compound & symmetry & case & method & remark & defect formation energy [eV] \\
\hline
Ag$_2$AuSn & P4/mmm, #123 & neutral silver antisite on the gold site, 32-atom cell, chemical potentials of the pure elements & PET-MAD-S 1.6 (machine-learned potential) & - & 0.1 \\
BiGaZn & F-43m, #216 & neutral hydrogen interstitial defect, 24-atom cell, chemical potentials of the pure elements & r²SCAN & doubtful & 0.7 \\
Rh7In & Fm-3m & neutral Rh vacancy (next to 2 In and 10 Rh), 32-atom cell, In-rich & MACE-MPA-0 (machine-learned potential) & - & 1.4 \\
CrFe$_5$Ni$_6$ & C2/m, #12 & neutral nickel antisite on the iron site (next to 4 Fe and 8 Ni), 24-atom cell, chemical potentials of the pure elements & HSE & doubtful: it includes the strain energy of another functional's geometry & -0.7 \\